| crystal | symmetry | system | theory | remark | result |
|---|---|---|---|---|---|
| SbS2 | C2/m | -1% (001) biaxial strain | r2SCAN+D3(BJ) | - | strain energy 1.439 meV/atom; mean in-plane stress σ∥ (positive = tensile) -1.010 GPa |
| Sn2CaTe3 | Immm | - | DFT-PBEsol | doubtful | ⟨ε∞⟩ 24.86; direction-averaged lattice contribution to the thermal conductivity at room temperature 2.371 W/(m·K); mean κ_lat of the monoisotopic crystal at room temperature 2.401 W/(m·K); long-wavelength refractive index n∞ averaged over polarisation directions 4.986 |
| Sn2LiNa3O6 | P1 | - | MS0 | - | calculated band gap 2.7 eV |
| CdPSeTe2 | C2/m | - | DFT (LDA) | - | volume 28 Å^3/atom |
| InCuTiZr | P4mm | - | MACE-MPA-0 (machine-learned potential) | - | lowest optical phonon frequency at Γ (imaginary shown as negative) 95.21 1/cm |
| SrGeP2 | I-42d | - | DFT-PBEsol | doubtful | static dielectric constant 20 |
| CuAgInPd | P4mm | in the PdAuAgCu lattice | optB88-vdW | - | D(E) averaged from about 0.2 eV below to about 0.2 eV above EF 0.349 states/eV per atom |
| SnCuPtZr | F-43m | - | DFT-HSE06 | - | volume 17 Å^3/atom |